Simulation summary

When the reaction MoF6 → MoF5* + F* (with one of the surface's O pulled off it and onto the Mo) on amorphous InGaZnO4 with 6.9×10¹⁴ OH/cm² (1.16 nm² slab cell, gas phase at 10 Pa) is calculated with transition-state theory on HSE06-D3(BJ)//r2SCAN+rVV10 (remark: r2SCAN+rVV10 missed its lab check on sticking probabilities; a lower, reacted state exists; an approximate top, which may be no true saddle; includes a rearrangement of the surface; one patch of a glass that a learned potential made; other bonds change too; the saddle covers only part of the step; the saddle may be that of another motion; the slab has a lower form; with estimated vibrations), the log10 of the site-normalized forward reaction rate in s⁻¹ at 250 °C, treating the reaction as irreversible is 4.2.